Calculated properties

Formula & Case & Method & Remark & Result \\
\hline
freestanding (001)-oriented Hf0.5Zr0.5O2 thin film 6 cation layers thick, cut from the ferroelectric orthorhombic Pca2_1 phase & polarization along the c axis, alternating Hf/Zr layers, per 26 Å² surface cell: 4 adsorbed H2O per side, 1 H⁺ moved from the positive to the negative side & one-shot HSE06 on r²SCAN+rVV10 orbitals and geometries & not checked against measurements; some molecules are loosely bound and turn easily; sensitive to the arrangement of H; the k-mesh can miss a band edge & χ (bulk CBM, P⁺ surface) 1.49 eV; electron affinity χ of the negatively poled surface, referenced to the bulk conduction band minimum 1.65 eV \\
a free-standing (-111) film of 5 cation layers cut from monoclinic (P21/c) HfO2 & with 4 HF taken up on each face per 44 Å² cell & r²SCAN+rVV10 & not checked against measurements; sensitive to the arrangement of H; the k-mesh can miss a band edge & electron affinity E_vac − E_C (bulk E_C, avg. of both faces) 2.10 eV \\
a free-standing (001) film of 5 cation layers cut from non-polar orthorhombic (Pbcn) ZrO2 & indexed on a 5.0 × 5.6 × 5.2 Å cell, bare & r²SCAN+rVV10 & not checked against measurements; the Pbcn crystal isn't quite a minimum; the k-mesh can miss a band edge & electron affinity from the bulk band edge for the surface with the higher vacuum level 3.09 eV; depth of the bulk conduction band minimum below vacuum on the lower-vacuum-level side 1.94 eV \\